Simulation summary

Formula & Case & Functional & Remark & Result \\
\hline
bilayer of a-HfO$_2$ on top of a-Al$_2$O$_3$ & O atom (bonded to 2 Hf at 1.93 to 1.95 Å with an angle of 149°; 5.7 Å from the defect's centre; 4.8 Å into the amorphous HfO2 from the interface) at an O vacancy (charge 0; 1.7 Å into the amorphous HfO2 from the interface) in a stack & PBEsol ΔSCF on HSE06 geometries & atoms' shifts narrowly missed their lab check; one small model of the interface & O 1s core-level shift (CLS) referenced to the same atom in the defect-free cell 0.13 eV; O 1s initial-state shift referenced to the same atom without the defect 0.09 eV; final-state component of the O 1s CLS vs. the same atom in the defect-free cell 0.04 eV \\
amorphous-phase Zn$_2$SiO$_4$ & reaction Zn-O + H2O → Zn-OH + H-O of one molecule with one Zn-O bond, at one 2.09 Å bond picked for a low product, with the attacked Zn bonded to 4 O, and the leaving O to 1 Si and 2 Zn at angles of 97° and 137° to the bond & rev-vdW-DF2 on r²SCAN+rVV10 geometries & barely checked against measurements; a learned potential made the glass; probably about 0.2 eV too low, to judge by coupled cluster on molecules; the search is unsure in glasses with a metal; a higher saddle may lie on the way & E$_{TS}$ (vs. free gas + empty glass) -0.07 eV; activation energy E$_a$ from the lowest-energy pre-reaction state at the bond 0.80 eV \\
gaseous AlF3(OMe2) & name: (dimethyl ether)trifluoroaluminium & r²SCAN-D4//ωB97X-D3(BJ) & not checked against measurements & vertical ionization potential 11.59 eV; adiabatic ionisation energy (cation relaxes to weakly associated fragments) 10.67 eV \\
reaction Ir(cod)(Cp)* + O* → Ir(Cp)* + cyclo[CH(O)CH2CH2CHCHCH2CH2CH]* on Ir(111) & cod: 1,5-cyclooctadiene & optB88-vdW//rev-vdW-DF2 & the same calculation in rev-vdW-DF2 missed its lab check; the path may rise further; only an estimate, as no saddle converged & activation barrier from reactants adsorbed at infinite separation 0.08 eV \\